First-principles data

According to PBEsol, Ni2Ge (Pnma) has a density of states within about 0.4 eV of the Fermi level of 0.467 states/eV per atom.

At the PBEsol level, a neutral aluminum vacancy defect in Al2CuO4 spinel (28-atom cell) (remark: doubtful) shows a density of states within about 0.4 eV of the Fermi level of 0.480 states/eV per atom, a net spin moment of the cell of 6.992 μB and a largest spin moment on one atom of 0.778 μB.

At the PBE level, arsenic incorporated on the germanium sublattice (site 4 of 4) in C2Ge4Si3Sn3 (Pmm2) (25% As) shows a density of states within about 0.4 eV of the Fermi level of 0.296 states/eV per atom.

According to PBE+D3(BJ), indium incorporated on the niobium sublattice in MoNbS2Se2 (P-6m2) (1 in 4) has a density of states within about 0.4 eV of the Fermi level of 0.335 states/eV per atom.

At the LDA level, Pd substituting for Ni (site 1 of 3) in Co2PtNi3Si6 (Pm) (16.7% Pd) shows a density of states within about 0.4 eV of the Fermi level of 0.287 states/eV per atom.

According to PBEsol, the tantalum germanide Ta5Ge3 (Fmmm) has a density of states within about 0.4 eV of the Fermi level of 0.375 states/eV per atom.

According to vdW-DF2, MoS3SeV (P3m1) has a density of states within about 0.4 eV of the Fermi level of 0.277 states/eV per atom, a spin polarisation near the Fermi level of -32.51 % and a largest spin moment on one atom of 0.834 μB.

According to LDA, antimony incorporated on the niobium sublattice in niobium vanadium nitride NbVN2 (Pmm2) (25% Sb) (remark: doubtful: the average over energy may be far from the value at the Fermi level itself, and can even change the other way) has a density of states within about 0.4 eV of the Fermi level of 0.240 states/eV per atom.

According to PBEsol, Fe3GeRh3Si2 (P-6) has a density of states within about 0.4 eV of the Fermi level of 0.836 states/eV per atom, a spin polarisation near the Fermi level of -58.77 % and a largest spin moment on one atom of 2.566 μB.

According to PBE+D3, In2Sb2SeTe5 (Cm) (remark: doubtful) has a density of states within about 0.4 eV of the Fermi level of 0.266 states/eV per atom.

At the r2SCAN level, neutral antimony on the aluminum site in AlAsInSb (R3m) (28-atom cell) shows a density of states within about 0.4 eV of the Fermi level of 0.385 states/eV per atom.

According to PW91, Ag3AsO4 (P-43n) (remark: doubtful) has a density of states within about 0.4 eV of the Fermi level of 0.079 states/eV per atom.

At the r2SCAN level, N substituting for C (site 5 of 8) in MoSi7C8 (R3m) (4.17% N) shows a density of states within about 0.4 eV of the Fermi level of 0.149 states/eV per atom.

At the LDA level, A7 P (R-3m) shows a density of states within about 0.4 eV of the Fermi level of 0.186 states/eV per atom.

According to PBEsol, an ultrathin sheet of tantalum niobium sulfide TaNb3S8 (remark: doubtful) has a density of states within about 0.4 eV of the Fermi level of 0.625 states/eV per atom.

According to PBEsol, phosphorus incorporated on the carbon sublattice (next to 6 Ta) in tantalum titanium carbide Ta3TiC4 (Pm-3m) (1 in 16) has a density of states within about 0.4 eV of the Fermi level of 0.308 states/eV per atom.

According to PBE, arsenic incorporated on the phosphorus sublattice in IPPd8 (P-4) (1 in 4) has a density of states within about 0.4 eV of the Fermi level of 0.530 states/eV per atom.

At the rev-vdW-DF2 level, neutral cadmium on the silver site in MgAg2Cd intermetallic (Fm-3m) (32-atom cell) shows a density of states within about 0.4 eV of the Fermi level of 0.270 states/eV per atom.

At the LDA level, chlorine incorporated on the selenium sublattice (site 3 of 3) in Cu2SeTe (P3m1) (16.7% Cl) shows a density of states within about 0.4 eV of the Fermi level of 0.403 states/eV per atom.

At the r2SCAN level, a neutral O interstitial in Ti4CN3 (Cmmm) (32-atom cell) shows a density of states within about 0.4 eV of the Fermi level of 0.333 states/eV per atom.

According to AM05, PdZnAl4 intermetallic (I222) (under -1.2% of biaxial strain in the (100) plane) has a density of states within about 0.4 eV of the Fermi level of 0.347 states/eV per atom.

According to r²SCAN+SOC, germanium incorporated on the silicon sublattice (6-fold site) in niobium rhenium silicide NbReSi (P31m) (1 in 9) has a density of states within about 0.4 eV of the Fermi level of 0.456 states/eV per atom.

At the r²SCAN+rVV10 level, Pb substituting for Ir in LaIrGe (I41md) (1 in 10) shows a density of states within about 0.4 eV of the Fermi level of 0.650 states/eV per atom.

At the PBE level, BaTaAu4Al4 (P4mm) shows a density of states within about 0.4 eV of the Fermi level of 0.492 states/eV per atom.